Simulation summary

## LiBaP [Cmcm]
DFT-PBEsol results
polycrystalline shear modulus in the Voigt-Reuss-Hill approximation: 31.06 GPa
Hill-averaged Young's modulus: 75.11 GPa
polycrystalline Poisson's ratio ν (Hill average): 0.209
v_L (polycrystal): 4.635 km/s
S-wave velocity of the polycrystalline material: 2.811 km/s
θ_D^el: 317.6 K

## ordered Sr0.25Ca0.75Te0.5S0.5 [Cmmm], -1.5% (001) biaxial strain
DFT-HSE06 results
computed lowest direct band-gap energy E_dir: 2.591 eV

## SnGe2 [Imm2]
DFT-PBEsol results
remark: without LO-TO splitting
top zone-centre optical mode: 262 cm⁻¹

## VMo5Al2 [P-4m2]
DFT-PBEsol results
average DOS within approximately ±0.2 eV of the Fermi level: 0.344 states/eV per atom
polycrystalline shear modulus in the Voigt-Reuss-Hill approximation: 127.3 GPa
Hill-averaged Young's modulus: 322.5 GPa
elastic modulus C11: 447.8 GPa
elastic modulus C12: 123.0 GPa
elastic modulus C13: 125.4 GPa

## Ga2Al4N3P3 [Cm]
DFT-HSE06 results
ΔE_f: -0.7 eV atom⁻¹

## SrThI6 [R-3]
DFT-PBEsol results
minimum optical phonon frequency ω_min at the Γ point (imaginary modes negative): 26.50 cm⁻¹
mean electronic dielectric constant ε_∞: 4.290
orientationally averaged refractive index in the long-wavelength limit: 2.071
linear birefringence (e-ray index minus o-ray index): 0.012

## BaCa2PSb [P4mm]
DFT-r2SCAN results
minimum optical phonon frequency ω_min at the Γ point (imaginary modes negative): 55.27 cm⁻¹

## LaGa2Al4 [Cmmm]
DFT-HSE06 results
ΔE_f: -0.3 eV atom⁻¹

## Li2AgAsS4 [I-42m]
DFT-r2SCAN results
hole effective mass (harmonic mean over directions): 1.294 m_0

## beta1-Ni3Si, -1% uniaxial strain parallel to [110]
DFT-HSE06 results
minimum optical phonon frequency ω_min at the Γ point (imaginary modes negative): 204.8 cm⁻¹

## RbK2InCl4 [P2/m]
DFT (LDA) results
computed lowest direct band-gap energy E_dir: 3.339 eV

## Al2Se2Te [I41md]
DFT-r2SCAN results
remark: without LO-TO splitting
top zone-centre optical mode: 432 cm⁻¹